Formula & Symmetry & Theory & Remark & net magnetic moment μ [μB/atom] \\
\hline
NiGeWO6 & P321, trigonal & r2SCAN+U & the magnetic order is undecided & 0.1 \\
K2TeSe2 & Cmc2_1, orthorhombic & r2SCAN+rVV10 & - & 0.0 \\
GaSi2Sb & P-42m, tetragonal & r2SCAN+rVV10 & - & 0.0 \\
NaCu3Zn2Ru2O12 & Pn-3 & r2SCAN+U & - & 0.0 \\
SrCa2Fe2O5Cl2 & I4/mmm & r2SCAN & - & 0.0 \\
AgCuBr2 & P-4m2, tetragonal & r2SCAN & - & 0.0 \\
LiHgO & I4/mmm & r2SCAN & - & 0.0 \\
Sr2FeRuO6 & P1, triclinic & r2SCAN & - & 0.0 \\